Simulation summary

CaCl₅Cs₂Na in Cmc2₁ by r²SCAN+rVV10 -> formation energy -2.43 eV atom⁻¹
B₁₂Cl₁₂Sr in P31c by DFT (r2SCAN) -> formation energy -1.04 eV atom⁻¹
B₂Co₅Mg₂W in P4/mbm by DFT (r2SCAN) -> occupation n_5d per W atom 5.0, normalized first moment of the occupied W 5d projected density of states about EF -3.15 eV, occupation n_3d per Co atom 7.9, normalized first moment of the occupied Co 3d projected density of states about EF -2.04 eV, occupation n_2p per B atom 2.9, normalized first moment of the occupied B 2p projected density of states about EF -4.30 eV
AlBiCl₄S in I4̄ by hybrid DFT (HSE06) -> calculated Eg 3.78 eV
Br₆In₃KTl₂ in C2/m by r²SCAN+SOC -> band gap Eg including spin-orbit coupling (r2SCAN) 1.91 eV
Pd₂RhScSn₃Y₂ in Amm2 by DFT (r2SCAN) -> minimum rhodium–tin bond distance d_min 2.71 Å, minimum palladium–tin bond distance d_min 2.79 Å, minimum scandium–palladium bond distance d_min 2.94 Å, minimum yttrium–palladium bond distance d_min 3.00 Å
Ca₃Ga₂Pd₃ in Cmcm by DFT (r2SCAN) -> plasma frequency ωp 3.49 eV, vF,rms 4.25 ×10⁵ m/s, product of electrical resistivity ρ and carrier mean free path λ 19.5 ×10⁻¹⁶ Ω m², lowest Drude plasma frequency 2.12 eV, ħω_p (max) 4.04 eV, resistivity–mean free path product along the best axis 15.1 ×10⁻¹⁶ Ω m²
Na₂NiO₁₀Si₄ in P1̄ by r²SCAN+U -> incompressibility 59 GPa
Al₂Cu₂PtRhTi₂ in P4̄m2 by DFT (r2SCAN) -> mean interband ε″ (800–2500 nm) 20
PVZr in Pnma by DFT (r2SCAN) -> Vzz(Zr) -1.77 ×10²¹ V/m², asymmetry parameter of the electric field gradient at Zr 0.92, absolute value of the nuclear quadrupole coupling constant of zirconium 7.52 MHz, highest NQR transition frequency for Zr 2.02 MHz, Vzz(V) -2.70 ×10²¹ V/m², asymmetry parameter of the electric field gradient at V 0.03
Cl₆Fr₂S in Fm3̄m by r²SCAN+rVV10 -> splitting of the top two valence bands 0.31 eV
AgIn2 in Cmmm by DFT (r2SCAN) -> minimum silver–indium bond distance d_min 3.00 Å
Ba₂Bi₂SeSr₂ in I4/mmm by r²SCAN+rVV10 -> Vzz(Se) 7.29 ×10²¹ V/m², asymmetry parameter of the electric field gradient at Se 0.00
AgK₂PS₄ in P1̄ by r²SCAN+rVV10 -> modulus of rigidity 10.0 GPa, E 26.4 GPa, Poisson's ratio (μ) 0.31, mass density 2.88 g/cm³, bulk modulus (K) 22.9 GPa, universal elastic anisotropy index 1.9
Al₂Cu₄MnTi in P4/mmm by DFT (r2SCAN) -> imaginary part of the dielectric constant due to interband transitions at 3 eV 13, imaginary part of the dielectric constant due to interband transitions at 5 eV 12
Cs₂Nb₂O₇Ra in C2/m by DFT (r2SCAN) -> band gap Eg neglecting spin-orbit coupling (r2SCAN) 2.68 eV
Ba₃Co₂O₉Ru in Cm by r²SCAN+U -> average partial charge on barium by Bader partitioning 1.63 e, average partial charge on cobalt by Bader partitioning 1.56 e, average partial charge on ruthenium by Bader partitioning 2.03 e, average partial charge on oxygen by Bader partitioning -1.11 e
NiAsSe in Pca21 by DFT (r2SCAN) -> imaginary part of the dielectric constant due to interband transitions at 0.5 eV 53, imaginary part of the dielectric constant due to interband transitions at 0.75 eV 14, imaginary part of the dielectric constant due to interband transitions at 1 eV 16, imaginary part of the dielectric constant due to interband transitions at 1.25 eV 19, imaginary part of the dielectric constant due to interband transitions at 1.5 eV 19, imaginary part of the dielectric constant due to interband transitions at 2 eV 20
Co₈CrZr₃ in R3m by DFT (r2SCAN) -> worst-axis resistivity scaling figure of merit ρ0 × λ 21.9 ×10⁻¹⁶ Ω m², charge-current spin polarization Pj 15 %
Ba₂HfTe₄ in P2₁/m by r²SCAN+rVV10 -> occupation n_5p per Ba atom 6.0, occupied Ba 5p band center relative to the valence band maximum -13.10 eV, occupation n_5d per Hf atom 2.9, occupation n_5s per Te atom 1.8, occupied Te 5s band center relative to the valence band maximum -10.00 eV, occupation n_5p per Te atom 4.9
AuInNi₂ in P4/mmm by DFT (r2SCAN) -> formation energy -0.10 eV atom⁻¹
GeIn₃Pt₂Sc₂ in Cm by DFT (r2SCAN) -> worst-axis resistivity scaling figure of merit ρ0 × λ 33.3 ×10⁻¹⁶ Ω m²
B₄CrNb in Immm by DFT (r2SCAN) -> absolute value of the nuclear quadrupole coupling constant of chromium 8.71 MHz, highest NQR transition frequency for Cr 4.47 MHz, Vzz(B) 0.59 ×10²¹ V/m², asymmetry parameter of the electric field gradient at B 0.02, absolute value of the nuclear quadrupole coupling constant of boron 0.578 MHz, highest NQR transition frequency for B 0.289 MHz
Cl₂CoCu₃H₆O₆ in P2₁ by r²SCAN+U -> hole effective mass at 7 degrees from the direction perpendicular to the ab plane 7.5 m_0, mh* (∥ b) 8.9 m_0, mh* (7° from a) 22 m_0